CaMg₂Pd₉ [P4/mmm], Au incorporated on the Pd sublattice (site 3 of 4), 1 in 18 by AM05 -> average DOS within approximately ±0.4 eV of the Fermi level 0.793 states/eV per atom
Y4Au3Zn [Pmm2] by SOGGA -> average DOS within approximately ±0.4 eV of the Fermi level 0.864 states/eV per atom
AlB2-type MnB₂, Cd incorporated on the Mn sublattice, 1 in 8 by PBEsol -> average DOS within approximately ±0.4 eV of the Fermi level 0.345 states/eV per atom, spin polarization near E_F 16.15 %, total spin magnetic moment of the cell 3.205 μB, maximum site-projected spin moment 2.366 μB
TiMo₂Si₂C₅ [P3m1], In incorporated on the Si sublattice (site 1 of 2), 1 in 8 by HSE06 -> average DOS within approximately ±0.4 eV of the Fermi level 0.340 states/eV per atom